Simulation summary

1. ZrNbMn2 (110) surface in #225, 8.7-Å-thick slab: DFT-r2SCAN specific surface energy 1.45 J/m^2
2. SrCu2SiS4 in I-42m, (100) surface, 6.1 Å film: PET-OMat-S (machine-learned potential) specific surface energy 0.31 J/m^2
3. LiRhS2 in P-3m1, (10-10) surface, 12.4 Å film: DFT-r2SCAN specific surface energy 0.97 J/m^2
4. Ta4WC5 (100) surface in #12, 18.0-Å-thick slab: vdW-DF3-opt2 (remark: doubtful: it includes the strain energy of another functional's geometry) specific surface energy 3.52 J/m^2
5. Lu2ZrO5 (001) surface in #63, 10.7-Å-thick slab: rev-vdW-DF2 (remark: doubtful: it includes the strain energy of another functional's geometry) specific surface energy 1.52 J/m^2
6. Ca5Pb3 (10-11) surface in #193, 5.2-Å-thick slab: DFT-PBEsol specific surface energy 0.63 J/m^2
7. FeIr2Rh in Pmm2, (110) surface, 6.5 Å film: DFT-HSE06 (remark: not the ground state; doubtful: it includes the strain energy of another functional's geometry) specific surface energy 2.27 J/m^2
8. L12 NbIr3 (311) surface, 4.7-Å-thick slab: DFT-PBEsol specific surface energy 3.37 J/m^2